Simulation summary

Ti2MoRu (space group Fm-3m, #225) / PET-OMat-S (machine-learned potential) / E_f: -0.38 eV per atom
Ba6CoNi2Ge3 (space group Cm, #8) / r2SCAN meta-GGA (remark: doubtful) / E_f: -0.35 eV per atom